We ran DD-PBE0 on HSE06 geometries on a Hf–Ge defect pair (Hf_Al–Ge_Al) in AlN (charge -1, spin 1/2, about Cs symmetry, nucleus: N with 3 Al at 1.88 to 1.90 Å and 1 Ge at 2.00 Å, 4.11 Å from the atom with the most spin, mean of 2 alike) and found that its ¹⁴N Fermi contact hyperfine constant is 15.7 MHz, its nitrogen-14 anisotropic hyperfine parameter (A∥ − a)/2 is 1.44 MHz, its quadrupolar coupling constant C_Q for nitrogen-14 is 1.43 MHz and its net spin within the atom's Voronoi cell is 0.030 electrons. We ran r²SCAN on HSE06 geometries on Ir at an interstitial site (Ir_i) in GaN (charge +2, spin 1/2, about Cs symmetry, nucleus: N with 1 Ir at 1.74 Å and 2 Ga at 1.90 to 2.12 Å, 1.74 Å from the atom with the most spin) (remark: this charge is never the stable one; in a test radical the isotropic part was over 25% off the all-electron value) and found that its ¹⁴N Fermi contact hyperfine constant is 20.3 MHz and its nitrogen-14 anisotropic hyperfine parameter (A∥ − a)/2 is 16.6 MHz. When a vacancy–N defect pair (V_B–N_B) in h-BN (at the measured lattice, charge -2, spin 1/2, about C1 symmetry, nucleus: N with 3 N at 1.29 to 1.42 Å, part of the defect and with the most spin) is calculated with HSE06 hybrid DFT, the ¹⁴N Fermi contact hyperfine constant is 33.1 MHz, the nitrogen-14 anisotropic hyperfine parameter (A∥ − a)/2 is 26.3 MHz, the quadrupolar coupling constant C_Q for nitrogen-14 is -6.03 MHz, the asymmetry parameter η is 0.39, the net spin within the atom's Voronoi cell is 0.385 electrons and the net s-electron spin within the atom's projector augmented-wave sphere is 0.017 electrons.